TiGaInF₆ in C2, #5 was studied in r2SCAN+U, where its ΔE_f equals -2.78 eV per atom.